Relaxed structures from a DFT study of Al on Zn's site next to Na on Zn's site in ZnS (F-43m)

They can include metastable forms and reference structures, such as a clean host or a free molecule. Learned potentials proposed many of the starting structures, and made any amorphous part.

A periodic cell (AlNaS128Zn126), relaxed in HSE06:
256
Lattice="-10.8506 10.8506 10.8506 10.8506 -10.8506 10.8506 10.8506 10.8506 -10.8506" pbc="T T T"
Al 10.809 10.817 -10.81
S 9.478 9.529 -9.479
Zn 10.875 8.115 -8.116
Zn 8.094 10.89 -8.095
S 9.488 6.789 -6.784
S 6.775 9.495 -6.775
S 6.785 14.912 -6.786
Zn 10.852 5.425 -5.425
Zn 8.135 8.14 -5.416
Zn 5.415 10.855 -5.415
S 9.495 4.074 -4.075
S 14.923 4.066 -4.065
S 6.782 6.783 -4.072
S 12.208 6.783 -4.069
S 4.067 9.489 -4.068
S 9.493 9.496 -4.065
S 6.777 12.209 -4.064
S 4.066 14.932 -4.067
Zn 5.451 2.731 -2.691
Zn 2.72 5.414 -2.721
Zn 8.154 5.442 -2.714
Zn 13.563 5.423 -2.711
Zn 5.423 8.131 -2.711
Zn 10.859 8.144 -2.708
Zn 2.714 10.851 -2.715
Zn 8.134 10.852 -2.706
Zn 5.419 13.574 -2.712
Zn 2.71 16.296 -2.711
S 9.49 1.357 -1.358
S 1.349 4.07 -1.35
S 12.203 4.068 -1.361
S 17.643 4.055 -1.354
S 4.068 6.774 -1.355
S 9.505 6.793 -1.357
S 1.361 9.492 -1.362
S 6.777 9.491 -1.358
S 4.065 12.21 -1.361
S 1.357 14.924 -1.358
S 20.385 1.311 -1.305
S 6.817 4.103 -1.35
S 4.195 1.466 -1.239
S 1.173 20.256 -1.174
Zn 5.469 0.033 0.017
Zn 10.843 0.001 -0.002
Zn 2.761 2.748 -0.022
Zn 8.143 2.72 0.004
Zn 13.553 2.705 -0.009
Zn 18.977 2.722 0.029
Zn 0.004 5.438 -0.005
Zn 5.429 5.42 0.004
Zn 10.851 5.427 -0.001
Zn 16.278 5.42 -0.002
Zn 2.715 8.136 -0.004
Zn 8.136 8.136 0
Zn 5.415 10.849 -0.009
Zn 0.01 10.854 -0.011
Zn 2.713 13.566 -0.002
Zn 8.132 13.567 -0.002
Zn -0.005 16.258 0.004
Zn 2.708 18.96 0.058
S 1.304 1.311 1.316
S 14.918 4.054 1.339
S -1.341 9.496 1.34
S 6.766 12.208 1.341
S 4.083 -1.355 1.354
S 9.498 -1.359 1.359
S 14.915 -1.355 1.356
S 6.825 1.364 1.396
S 12.203 1.355 1.357
S 17.619 1.357 1.358
S -1.354 4.073 1.354
S 4.061 4.091 1.392
S 9.502 4.074 1.362
S 1.356 6.786 1.357
S 6.78 6.783 1.361
S 12.206 6.78 1.351
S 4.066 9.494 1.355
S 9.49 9.492 1.352
S 1.36 12.209 1.355
S -1.361 14.911 1.36
S 4.07 14.921 1.355
S 1.348 17.594 1.389
Zn 5.433 -2.715 2.715
Zn 10.85 -2.715 2.714
Zn 16.266 -2.71 2.715
Zn 2.728 -0.034 2.713
Zn 8.162 -0.003 2.732
Zn 13.555 0.002 2.716
Zn -0.03 2.722 2.724
Zn 5.436 2.716 2.708
Zn 10.852 2.716 2.718
Zn 16.261 2.721 2.719
Zn -2.717 5.432 2.716
Zn 2.708 5.445 2.726
Zn 8.14 5.427 2.714
Zn 13.559 5.408 2.692
Zn 0.001 8.144 2.71
Zn 5.422 8.138 2.712
Zn 10.854 8.142 2.711
Zn 8.117 10.848 2.687
Zn -2.694 10.852 2.693
Zn 2.715 10.852 2.714
Zn 0.002 13.558 2.715
Zn 5.425 13.563 2.71
Zn -2.715 16.267 2.714
Zn 2.721 16.251 2.735
S 14.927 6.741 4.026
S -4.028 9.485 4.027
S 9.454 12.215 4.024
S 4.071 -4.069 4.071
S 9.489 -4.067 4.069
S 14.922 -4.067 4.068
S 1.354 -1.356 4.073
S 6.784 -1.356 4.072
S 12.208 -1.359 4.072
S -1.358 1.357 4.082
S 4.056 1.355 4.051
S 9.509 1.358 4.084
S 14.914 1.358 4.073
S 1.354 4.055 4.057
S 6.783 4.072 4.074
S 12.206 4.074 4.073
S -1.346 6.775 4.062
S 4.066 6.791 4.08
S 9.496 6.783 4.069
S 1.356 9.498 4.07
S 6.778 9.494 4.066
S 12.203 9.489 4.066
S -1.354 12.208 4.066
S 4.074 12.207 4.073
S -4.069 14.921 4.068
S 1.356 14.909 4.081
S 6.776 14.923 4.067
Zn 5.426 -5.426 5.428
Zn 2.719 -2.718 5.432
Zn 8.138 -2.712 5.428
Zn 13.561 -2.72 5.426
Zn 0 -0.001 5.441
Zn 5.422 0.001 5.417
Zn 10.859 -0.002 5.435
Zn -2.72 2.721 5.44
Zn 2.712 2.708 5.424
Zn 8.14 2.713 5.425
Zn 13.562 2.723 5.43
Zn -5.422 5.43 5.421
Zn 0.001 5.42 5.422
Zn 5.422 5.425 5.423
Zn 10.855 5.438 5.433
Zn -2.712 8.133 5.418
Zn 2.708 8.145 5.43
Zn 8.135 8.136 5.417
Zn -5.399 10.823 5.398
Zn -0.008 10.85 5.426
Zn 5.433 10.851 5.428
Zn -2.717 13.559 5.427
Zn 2.714 13.555 5.434
Zn -5.43 16.269 5.429
S -6.647 9.359 6.646
S 9.458 -6.759 6.788
S 6.77 -4.059 6.784
S 12.205 -4.077 6.781
S 4.067 -1.351 6.779
S 9.495 -1.357 6.784
S 1.361 1.352 6.783
S 6.776 1.356 6.776
S 12.211 1.36 6.785
S -1.339 4.054 6.783
S 4.064 4.066 6.777
S 9.495 4.07 6.78
S -4.027 6.741 6.774
S 1.355 6.778 6.779
S 6.778 6.781 6.779
S 12.202 6.805 6.791
S -1.36 9.493 6.779
S 4.07 9.499 6.783
S 9.496 9.495 6.767
S -4.07 12.21 6.775
S 1.351 12.205 6.783
S 6.799 12.205 6.794
S -6.778 14.914 6.777
Zn 8.124 -5.405 8.142
Zn 5.42 -2.705 8.142
Zn 10.854 -2.715 8.134
Zn 2.715 -0.002 8.145
Zn 8.136 0.001 8.135
Zn 0.008 2.705 8.147
Zn 5.416 2.704 8.136
Zn 10.852 2.716 8.137
Zn -2.692 5.408 8.142
Zn 2.71 5.423 8.137
Zn 8.115 5.401 8.128
Zn -5.392 8.119 8.104
Zn -0.007 8.137 8.133
Zn 5.418 8.132 8.131
Zn 10.792 8.11 8.142
Na -8.13 10.823 8.13
Zn 2.705 10.849 8.135
Zn 8.136 10.817 8.122
Zn -2.727 10.852 8.134
Zn -0.009 13.563 8.136
Zn 5.426 13.558 8.138
S 4.071 -4.072 9.494
S 9.493 -4.065 9.494
S 1.361 -1.354 9.499
S 6.78 -1.353 9.494
S -1.357 1.355 9.498
S 4.067 1.354 9.498
S 9.495 1.358 9.489
S -4.074 4.074 9.495
S 1.36 4.068 9.497
S 6.769 4.058 9.494
S 9.461 6.744 9.502
S -6.791 6.805 9.498
S -1.352 6.78 9.495
S 4.069 6.783 9.493
S -4.067 9.489 9.497
S 1.351 9.497 9.489
S 6.777 9.495 9.496
S 4.067 12.203 9.489
Zn 8.139 -2.707 10.849
Zn 8.135 2.707 10.848
Zn -5.434 5.438 10.845
Zn 0.001 5.427 10.85
Zn 5.424 5.425 10.849
Zn -2.712 8.142 10.846
Zn 2.707 8.144 10.842
Zn 8.115 8.115 10.825
Zn 5.409 10.849 10.85
Zn 2.717 -2.713 10.857
Zn 0.001 0.001 10.858
Zn 5.424 -0.001 10.858
Zn 2.714 2.712 10.858
S 6.787 -4.075 12.196
S 4.07 -1.358 12.21
S 1.357 1.357 12.21
S 6.783 1.358 12.204
S -1.363 4.074 12.198
S 4.074 4.074 12.206
S -4.069 6.783 12.205
S 1.356 6.793 12.196
S 6.784 6.789 12.212
Zn 2.713 5.442 13.547
Zn 5.431 -2.717 13.562
Zn 2.715 0.001 13.577
Zn -0.004 2.72 13.557
Zn 5.422 2.708 13.567
Zn -2.715 5.427 13.56
S 4.075 1.359 14.92
S 1.349 4.103 14.884
Zn 2.746 -2.731 16.242
Zn -0.017 0.034 16.232
Zn -2.709 2.716 16.265
Zn 2.69 2.731 16.25
Zn -0.005 5.42 16.272
S 1.239 1.465 17.506
Zn 0.021 2.748 18.939

A periodic cell (AlNaS128Zn126), relaxed in DD-r2SCAN (18.4% exact exchange):
256
Lattice="-10.7866 10.7866 10.7866 10.7866 -10.7866 10.7866 10.7866 10.7866 -10.7866" pbc="T T T"
Al 10.747 10.755 -10.748
S 9.42 9.471 -9.42
Zn 10.809 8.066 -8.068
Zn 8.045 10.824 -8.045
S 9.431 6.748 -6.743
S 6.734 9.438 -6.734
S 12.132 9.439 -6.738
S 6.745 14.823 -6.745
Zn 10.787 5.393 -5.392
Zn 8.087 8.091 -5.383
Zn 5.382 10.79 -5.382
S 9.438 4.05 -4.05
S 14.834 4.042 -4.041
S 6.741 6.743 -4.047
S 12.135 6.743 -4.045
S 4.043 9.432 -4.043
S 9.437 9.44 -4.04
S 6.737 12.136 -4.04
S 4.042 14.843 -4.042
Zn 5.417 2.714 -2.676
Zn 10.777 2.696 -2.698
Zn 2.703 5.381 -2.703
Zn 8.105 5.409 -2.697
Zn 13.482 5.391 -2.694
Zn 5.391 8.082 -2.694
Zn 10.795 8.096 -2.691
Zn 2.698 10.786 -2.698
Zn 8.086 10.788 -2.689
Zn 5.388 13.493 -2.695
Zn 2.694 16.198 -2.695
S 12.13 4.043 -1.352
S 1.353 9.435 -1.353
S 4.041 12.138 -1.353
S 9.433 1.348 -1.349
S 20.26 1.307 -1.3
S 1.34 4.046 -1.34
S 17.537 4.032 -1.346
S 6.776 4.078 -1.341
S 4.043 6.733 -1.346
S 14.833 6.738 -1.348
S 9.448 6.753 -1.348
S 6.737 9.434 -1.349
S 9.437 12.133 -1.344
S 1.349 14.836 -1.35
S 4.168 1.457 -1.23
S 1.17 20.131 -1.17
Zn 5.436 0.031 0.018
Zn 10.778 0.001 -0.001
Zn 16.164 -0.002 0
Zn 2.743 2.732 -0.017
Zn 8.093 2.703 0.004
Zn 13.472 2.688 -0.008
Zn 18.862 2.707 0.029
Zn 0.003 5.406 -0.003
Zn 5.396 5.386 0.005
Zn 10.786 5.394 -0.001
Zn 16.181 5.388 -0.001
Zn 2.699 8.087 -0.003
Zn 8.087 8.087 0
Zn 0.01 10.79 -0.01
Zn 5.383 10.784 -0.009
Zn 2.697 13.486 -0.001
Zn 8.084 13.486 -0.001
Zn -0.005 16.163 0.005
Zn 2.695 18.845 0.057
S 4.059 -1.348 1.347
S 14.827 -1.347 1.349
S 1.299 1.307 1.313
S 12.13 1.346 1.349
S -1.347 4.049 1.347
S 14.829 4.03 1.331
S 12.133 6.739 1.344
S -1.333 9.44 1.333
S 4.041 9.437 1.348
S 9.434 9.435 1.344
S 1.352 12.136 1.347
S 6.725 12.136 1.333
S 4.046 14.832 1.347
S 9.442 -1.352 1.353
S 17.514 1.349 1.35
S 6.785 1.355 1.389
S 9.446 4.049 1.354
S 4.037 4.068 1.386
S 1.347 6.746 1.35
S 6.74 6.743 1.354
S -1.353 14.823 1.353
S 1.34 17.49 1.382
Zn 5.401 -2.699 2.7
Zn 10.786 -2.7 2.699
Zn 16.169 -2.695 2.7
Zn 2.713 -0.033 2.699
Zn 8.114 -0.004 2.718
Zn 13.475 0.001 2.701
Zn -0.029 2.707 2.711
Zn 5.404 2.699 2.693
Zn 10.787 2.699 2.703
Zn 16.164 2.704 2.704
Zn -2.702 5.4 2.701
Zn 2.692 5.415 2.712
Zn 8.092 5.394 2.698
Zn 13.478 5.375 2.675
Zn 0 8.096 2.696
Zn 5.389 8.09 2.697
Zn 10.789 8.093 2.696
Zn -2.678 10.789 2.677
Zn 2.698 10.787 2.699
Zn 8.069 10.783 2.672
Zn 0.002 13.478 2.7
Zn 5.393 13.483 2.694
Zn -2.699 16.17 2.699
Zn 2.705 16.155 2.72
S 4.046 -4.045 4.048
S 9.432 -4.044 4.047
S 14.833 -4.044 4.045
S 12.135 -1.352 4.05
S 6.743 -1.349 4.049
S 4.033 1.347 4.029
S 14.826 1.349 4.049
S 1.346 4.032 4.036
S 12.133 4.049 4.049
S -1.338 6.735 4.04
S 9.439 6.742 4.045
S 14.838 6.7 4.003
S -4.004 9.429 4.004
S 1.347 9.442 4.047
S 6.737 9.438 4.043
S 12.131 9.432 4.042
S -1.347 12.136 4.043
S 9.398 12.141 4.002
S -4.045 14.833 4.045
S 6.735 14.834 4.044
S -1.351 1.349 4.059
S 9.453 1.349 4.061
S 6.743 4.048 4.051
S 4.042 6.752 4.057
S 4.049 12.134 4.05
S 1.347 14.821 4.058
Zn 5.394 -5.394 5.396
Zn 2.703 -2.702 5.4
Zn 8.09 -2.697 5.397
Zn 13.48 -2.705 5.396
Zn 0 -0.002 5.409
Zn 5.39 0.001 5.386
Zn 10.795 -0.003 5.404
Zn -2.704 2.704 5.409
Zn 2.696 2.692 5.393
Zn 8.092 2.696 5.394
Zn 13.482 2.706 5.399
Zn -5.39 5.398 5.39
Zn 0 5.388 5.392
Zn 5.39 5.393 5.393
Zn 10.791 5.405 5.401
Zn -2.697 8.085 5.388
Zn 2.691 8.098 5.4
Zn 8.087 8.087 5.385
Zn -5.367 10.761 5.367
Zn -0.009 10.785 5.395
Zn 5.401 10.787 5.396
Zn -2.701 13.478 5.396
Zn 2.698 13.474 5.403
Zn -5.398 16.173 5.398
S -6.607 9.303 6.607
S 9.401 -6.719 6.749
S 12.132 -4.054 6.743
S 6.729 -4.035 6.745
S 4.042 -1.343 6.74
S 9.439 -1.349 6.745
S 1.353 1.344 6.744
S 6.736 1.348 6.737
S 12.139 1.351 6.746
S -1.331 4.03 6.744
S 4.041 4.042 6.739
S 9.439 4.046 6.741
S -4.003 6.7 6.735
S 1.347 6.738 6.74
S 6.739 6.741 6.74
S 12.131 6.763 6.75
S -1.353 9.437 6.74
S 4.047 9.443 6.744
S 9.44 9.439 6.728
S -4.046 12.137 6.736
S 1.343 12.133 6.744
S -6.739 14.825 6.738
S 6.757 12.134 6.753
Zn 8.074 -5.372 8.095
Zn 5.387 -2.689 8.095
Zn 10.79 -2.7 8.088
Zn 2.699 -0.002 8.098
Zn 8.087 0.001 8.088
Zn 0.008 2.688 8.101
Zn 5.383 2.688 8.089
Zn 10.787 2.7 8.09
Zn -2.676 5.375 8.095
Zn 2.694 5.391 8.091
Zn 8.067 5.368 8.081
Zn -5.36 8.07 8.058
Zn -0.008 8.089 8.086
Zn 5.387 8.084 8.084
Zn 10.729 8.059 8.091
Na -8.082 10.757 8.082
Zn -2.711 10.787 8.087
Zn 2.688 10.785 8.088
Zn 8.087 10.754 8.073
Zn 5.393 13.479 8.091
S 9.436 -4.041 9.439
S 1.352 -1.346 9.444
S 6.74 -1.345 9.439
S 4.043 1.346 9.444
S 9.439 1.35 9.434
S -4.049 4.049 9.44
S 1.352 4.043 9.442
S 6.729 4.034 9.439
S -1.344 6.739 9.44
S 4.045 6.743 9.438
S 9.405 6.703 9.446
S -6.75 6.763 9.442
S -4.043 9.432 9.442
S 1.343 9.44 9.434
S 6.737 9.439 9.441
S 4.042 12.131 9.433
Zn 2.7 -2.698 10.794
Zn 8.091 -2.691 10.786
Zn 0.001 0.001 10.795
Zn 5.392 -0.001 10.795
Zn 2.698 2.696 10.796
Zn 8.087 2.691 10.784
Zn -5.401 5.405 10.782
Zn 0.001 5.394 10.787
Zn 5.392 5.393 10.786
Zn -2.696 8.093 10.784
Zn 2.691 8.096 10.778
Zn 8.068 8.066 10.764
S 6.747 -4.051 12.125
S 4.046 -1.35 12.139
S 1.349 1.348 12.14
S 6.743 1.35 12.133
S -1.354 4.049 12.127
S 4.05 4.05 12.135
S -4.045 6.742 12.134
S 6.743 6.748 12.142
S 1.348 6.753 12.125
Zn 5.399 -2.702 13.484
Zn 2.699 0 13.498
Zn -0.004 2.703 13.48
Zn 5.39 2.692 13.488
Zn -2.699 5.394 13.481
Zn 2.697 5.409 13.468
S 4.051 1.351 14.833
S 1.341 4.078 14.797
Zn 2.728 -2.716 16.146
Zn -0.018 0.031 16.137
Zn -2.693 2.699 16.169
Zn 2.675 2.714 16.156
Zn -0.005 5.386 16.177
S 1.23 1.457 17.405
Zn 0.017 2.732 18.83

A periodic cell (AlNaS128Zn126), relaxed in r2SCAN:
256
Lattice="-10.7804 10.7804 10.7804 10.7804 -10.7804 10.7804 10.7804 10.7804 -10.7804" pbc="T T T"
Al 10.741 10.748 -10.741
S 9.41 9.461 -9.41
Zn 10.803 8.06 -8.063
Zn 8.039 10.818 -8.039
S 9.426 6.743 -6.738
S 6.729 9.432 -6.729
S 12.125 9.433 -6.733
S 6.741 14.815 -6.741
Zn 10.781 5.389 -5.388
Zn 8.082 8.087 -5.38
Zn 5.378 10.784 -5.379
S 9.433 4.047 -4.047
S 14.826 4.039 -4.038
S 6.738 6.739 -4.045
S 12.128 6.739 -4.042
S 4.04 9.427 -4.04
S 9.432 9.434 -4.038
S 6.733 12.129 -4.037
S 4.04 14.834 -4.04
Zn 5.415 2.714 -2.674
Zn 10.771 2.694 -2.696
Zn 2.702 5.378 -2.702
Zn 8.101 5.407 -2.696
Zn 13.475 5.388 -2.692
Zn 5.388 8.077 -2.692
Zn 10.789 8.092 -2.69
Zn 2.696 10.78 -2.697
Zn 8.081 10.782 -2.687
Zn 5.384 13.485 -2.694
Zn 2.693 16.189 -2.693
S 12.124 4.041 -1.351
S 1.353 9.43 -1.353
S 4.038 12.131 -1.352
S 9.427 1.347 -1.349
S 20.245 1.311 -1.304
S 1.34 4.044 -1.34
S 17.527 4.03 -1.346
S 6.773 4.076 -1.341
S 4.041 6.729 -1.345
S 9.443 6.749 -1.347
S 6.733 9.429 -1.348
S 9.432 12.126 -1.343
S 1.348 14.827 -1.349
S 4.168 1.458 -1.228
S 1.17 20.112 -1.171
Zn 5.434 0.032 0.019
Zn 10.772 0.001 -0.001
Zn 16.155 -0.002 0
Zn 2.743 2.733 -0.017
Zn 8.089 2.702 0.004
Zn 13.465 2.686 -0.009
Zn 18.851 2.706 0.029
Zn 0.003 5.403 -0.004
Zn 5.393 5.384 0.005
Zn 10.78 5.392 -0.001
Zn 16.171 5.385 -0.001
Zn 2.697 8.082 -0.003
Zn 8.083 8.082 0
Zn 0.01 10.783 -0.01
Zn 5.379 10.778 -0.009
Zn 2.695 13.478 -0.001
Zn 8.079 13.478 -0.001
Zn -0.005 16.153 0.005
Zn 2.694 18.832 0.059
S 4.057 -1.347 1.345
S 14.818 -1.346 1.349
S 1.303 1.311 1.316
S 12.123 1.346 1.348
S 17.504 1.348 1.35
S -1.346 4.047 1.346
S 14.82 4.027 1.33
S 1.347 6.742 1.349
S 12.126 6.736 1.343
S -1.332 9.434 1.332
S 4.039 9.432 1.347
S 9.429 9.429 1.344
S 1.351 12.129 1.347
S 6.721 12.129 1.332
S 4.043 14.823 1.347
S 9.436 -1.351 1.352
S 6.782 1.354 1.388
S 9.44 4.047 1.353
S 4.036 4.067 1.386
S 6.736 6.739 1.353
S -1.353 14.814 1.352
S 1.339 17.478 1.382
Zn 5.398 -2.698 2.698
Zn 10.78 -2.698 2.697
Zn 16.16 -2.694 2.698
Zn 2.712 -0.033 2.698
Zn 8.11 -0.004 2.717
Zn 13.467 0.001 2.699
Zn -0.029 2.706 2.709
Zn 5.401 2.698 2.692
Zn 10.781 2.698 2.701
Zn 16.155 2.703 2.702
Zn -2.7 5.397 2.7
Zn 2.69 5.412 2.711
Zn 8.087 5.391 2.697
Zn 13.47 5.371 2.673
Zn 0 8.091 2.694
Zn 5.386 8.085 2.695
Zn 10.783 8.089 2.694
Zn -2.675 10.782 2.675
Zn 2.697 10.781 2.697
Zn 8.063 10.777 2.67
Zn 0.002 13.47 2.699
Zn 5.39 13.475 2.693
Zn 2.704 16.145 2.72
Zn -2.698 16.161 2.698
S 4.044 -4.043 4.046
S 9.427 -4.041 4.044
S 14.825 -4.042 4.043
S 12.128 -1.351 4.047
S 6.74 -1.348 4.047
S 4.032 1.347 4.027
S 14.817 1.349 4.047
S 1.346 4.03 4.034
S 6.739 4.045 4.049
S 12.126 4.046 4.047
S -1.338 6.732 4.038
S 9.434 6.738 4.043
S 14.83 6.695 4
S -4.001 9.424 4.001
S 1.346 9.437 4.045
S 6.733 9.433 4.04
S 12.124 9.427 4.041
S -1.346 12.129 4.041
S 4.047 12.127 4.048
S 9.392 12.135 3.999
S -4.043 14.824 4.043
S 6.731 14.826 4.041
S -1.35 1.348 4.057
S 9.448 1.348 4.059
S 4.039 6.749 4.056
S 1.347 14.811 4.056
Zn 5.391 -5.391 5.394
Zn 2.701 -2.701 5.397
Zn 8.085 -2.695 5.394
Zn 13.473 -2.703 5.393
Zn 0 -0.002 5.406
Zn 5.387 0.001 5.383
Zn 10.789 -0.003 5.401
Zn -2.703 2.703 5.406
Zn 2.694 2.69 5.39
Zn 8.087 2.694 5.391
Zn 13.474 2.705 5.396
Zn -5.387 5.395 5.386
Zn 0 5.385 5.389
Zn 5.387 5.39 5.39
Zn 10.785 5.401 5.398
Zn -2.696 8.08 5.384
Zn 2.69 8.093 5.397
Zn 8.082 8.083 5.382
Zn -5.363 10.754 5.362
Zn -0.009 10.779 5.392
Zn 5.397 10.781 5.393
Zn -2.7 13.47 5.393
Zn 2.696 13.466 5.4
Zn -5.395 16.164 5.395
S -6.601 9.295 6.6
S 9.394 -6.713 6.744
S 12.126 -4.051 6.739
S 6.725 -4.032 6.741
S 4.04 -1.343 6.736
S 9.433 -1.349 6.741
S 1.352 1.343 6.74
S 6.732 1.347 6.733
S 12.132 1.351 6.742
S -1.33 4.027 6.74
S 4.038 4.039 6.735
S 9.433 4.043 6.737
S -4 6.695 6.731
S 1.346 6.735 6.737
S 6.735 6.737 6.736
S 12.124 6.758 6.745
S -1.353 9.431 6.737
S 4.044 9.438 6.741
S 9.435 9.433 6.723
S -4.045 12.13 6.732
S 1.342 12.125 6.74
S 6.753 12.127 6.749
S -6.735 14.817 6.734
Zn 8.069 -5.368 8.09
Zn 5.383 -2.687 8.09
Zn 10.784 -2.698 8.083
Zn 2.697 -0.002 8.093
Zn 8.083 0.001 8.084
Zn 0.008 2.686 8.096
Zn 5.38 2.686 8.084
Zn 10.781 2.698 8.085
Zn -2.674 5.371 8.091
Zn 2.692 5.388 8.086
Zn 8.061 5.364 8.076
Zn -5.356 8.065 8.054
Zn -0.008 8.084 8.081
Zn 5.383 8.079 8.079
Zn 10.721 8.052 8.086
Na -8.078 10.749 8.078
Zn 8.082 10.748 8.068
Zn -2.71 10.781 8.083
Zn 2.687 10.778 8.083
Zn 5.39 13.471 8.086
S 4.044 -4.046 9.434
S 9.431 -4.038 9.434
S 1.352 -1.345 9.439
S 6.736 -1.344 9.434
S 4.04 1.345 9.438
S 9.434 1.349 9.429
S -4.047 4.046 9.434
S 1.351 4.041 9.437
S 6.724 4.031 9.434
S -1.344 6.736 9.435
S 4.042 6.739 9.432
S 9.398 6.698 9.441
S -6.745 6.758 9.437
S -4.041 9.427 9.437
S 1.341 9.435 9.428
S 6.733 9.433 9.436
S 4.04 12.123 9.428
Zn 2.699 -2.696 10.788
Zn 8.086 -2.689 10.78
Zn 0.001 0.001 10.789
Zn 5.388 -0.001 10.789
Zn 2.696 2.694 10.79
Zn 8.082 2.689 10.778
Zn -5.398 5.401 10.776
Zn 0.001 5.392 10.781
Zn 5.388 5.389 10.78
Zn -2.695 8.089 10.777
Zn 2.689 8.092 10.772
Zn 8.062 8.06 10.758
S 6.743 -4.049 12.118
S 4.044 -1.349 12.133
S 1.348 1.347 12.133
S 6.739 1.349 12.126
S -1.354 4.047 12.12
S 4.047 4.047 12.128
S -4.043 6.738 12.127
S 1.347 6.749 12.117
S 6.738 6.743 12.135
Zn 5.396 -2.7 13.476
Zn 2.698 0 13.49
Zn -0.004 2.702 13.471
Zn 5.387 2.69 13.48
Zn -2.697 5.391 13.473
Zn 2.696 5.407 13.459
S 4.048 1.35 14.825
S 1.34 4.076 14.788
Zn 2.727 -2.716 16.136
Zn -0.019 0.032 16.127
Zn 2.674 2.714 16.145
Zn -2.692 2.698 16.16
Zn -0.005 5.384 16.167
S 1.228 1.458 17.393
Zn 0.016 2.733 18.818
